| crystal | case | theory | remark | computed maximum gap around the Fermi energy [eV] | computed HOMO-LUMO gap [eV] |
|---|---|---|---|---|---|
| PdSnSe4 | neutral selenium-site vacancy (next to 2 Pd and 1 Sn) in a sheet, 36-site supercell | HSEsol | doubtful | 0.470 | 0.470 |